Simulation summary

Formula; System; Functional; Remark; Result
a-SiO2 functionalized with OH at 4.1 groups/nm²; "surface O atom (bonded to Si, and to Si of the adsorbate; 0.4 Å below the adsorbate-free surface's top heavy atom) beside the adsorbed product of the step O-SiH2(NEt2)* → O-SiH2(NHEt)* + CH2=CH2 (earlier: SiH2(NEt2)2 binds at O-H and loses NEt2 as HNEt2), coverage 0.69 per nm²"; PBEsol ΔSCF on r2SCAN+rVV10 geometries; "its lab check passed, but had no case like this; one small patch, and a learned potential made the glass; the surface is metastable, as it has a lower form; the product may have lower forms"; "BE(O 1s) relative to E_vac of the surface prior to adsorption (single-line experimental calibration) 538.11 eV; O 1s core-level shift with respect to the substrate line -0.05 eV"
surface-hydroxylated m-HfO2(-111) (2.3 OH_t and 2.3 OH_br per nm²); "surface O atom (bonded to 3 Hf, and to In of the adsorbate; 1.4 Å below the adsorbate-free surface's top heavy atom) beside intact adsorbed InCl3, coverage 0.76 per nm²"; r2SCAN ΔSCF on r2SCAN+rVV10 geometries; its lab check passed, but had no case like this; "BE(O 1s) relative to E_vac of the surface prior to adsorption (single-line experimental calibration) 535.07 eV; O 1s core-level shift with respect to the substrate line -0.14 eV; initial-state term of ΔE_B(O 1s) relative to the substrate line -0.14 eV; relaxation contribution to the O 1s chemical shift with respect to the substrate peak 0.00 eV"